First-principles data

crystal & symmetry & case & method & softest optical mode frequency at q = 0 (negative if unstable) [cm^-1] \\
\hline
orthorhombic HfRhNiCu intermetallic & Pmmm & -1.6% equibiaxial strain in (001) & PET-OMat-S (machine-learned potential) & 121.8 \\